DFT results

InAl3P2As2 (space group P1), neutral Al vacancy (site 1 of 3), 32-atom cell
functional: SG4
calculated width of the largest electronic gap close to E_F: 0.618 eV
calculated HOMO-LUMO energy gap ΔE_HL: 0.000 eV

AlCo2Si2 (space group #164), Ni-for-Co substitution, substitution level 1/18
functional: GGA-PBEsol
density of states N(E) averaged over approximately E_F ± 0.4 eV: 0.306 states/eV per atom

α-PbO2 (space group Pbcn)
functional: MACE-MPA-0 (machine-learned potential)
compression modulus: 100 GPa
experiment: bulk modulus = 141 GPa (II)

BaIrPdIn2 (space group P4/nmm), (100) surface, 7.0 Å film
functional: r2SCAN+SOC
remark: doubtful: it includes the strain energy of another functional's geometry
surface energy per unit area: 0.87 J/m^2

AgF8GaNi2 (space group #65)
functional: GGA-PBEsol
remark: without LO-TO splitting
maximum zone-center phonon frequency (no LO-TO splitting): 524 cm⁻¹

Mo3W (space group #225)
functional: DFT-LDA
power reflection coefficient at 589 nm: 57.78 %
refractive index at 589 nm: 4.394
589 nm extinction coefficient: 3.541
refractive index at 193 nm: 0.817
193 nm extinction coefficient: 3.055

NbSe3TeW (space group #156), neutral Te monovacancy (site 2 of 2), 48 atoms/cell
functional: DFT-LDA
remark: doubtful: the cells may differ in a second way, such as a distortion that only some of them made, so their differences needn't come from the stated change
density of states N(E) averaged over approximately E_F ± 0.4 eV: 0.447 states/eV per atom

AsO8PTl6 (space group #143)
functional: GGA-PBEsol
formation energy: -1.32 eV/atom

PtZn8 (space group #139)
functional: GGA-PBEsol
lattice constant a: 8.135 Å
unit-cell edge length c: 3.766 Å
density: 9.569 g/cc
mean distance to the closest neighbouring atom: 2.683 Å
average distance between Zn and its 12 nearest neighbours: 2.695 Å

Ag2AsS3 (space group #8), Se-for-S substitution (next to 2 Ag and 2 As), substitution level 1/15
functional: mBEEF
remark: doubtful: it includes the strain energy of another functional's geometry
ΔE_sub: -0.22 eV

Cs3H3KNa2P3 (space group #146)
functional: GGA-PBEsol
mean atomic volume: 27.6 Å³ per atom

HfPd3SeTe7 (space group #156), S-for-Te substitution (site 2 of 7), substitution level 1/21
functional: r2SCAN+rVV10
lattice constant a: 3.970 Å
unit-cell edge length c: 22.39 Å
average of the 3 shortest interatomic distances from the doping site: 2.479 Å
relative change in volume per atom: -1.321 %

chalcopyrite AgInS2, Ir-for-In substitution, substitution level 1/8
functional: r2SCAN+rVV10
remark: doubtful: the moment doesn't fit the electron count, so bands are partly filled on this k-mesh
net spin magnetic moment per cell: 0.880 Bohr magnetons
largest local magnetic moment (spin contribution): 0.388 Bohr magnetons

SnBi4S7 (space group P-3m1), P substituting for S (site 2 of 4), 1 in 21
functional: r2SCAN0
remark: doubtful
calculated width of the largest electronic gap close to E_F: 1.036 eV

Ge2Ta (space group #153), Li-for-Ge substitution, substitution level 1/18
functional: HSE
ΔE_sub: 0.01 eV

CsNiC2N2Br (space group I4/mmm)
functional: optPBE-vdW
magnetic moment: 0.14 μB per atom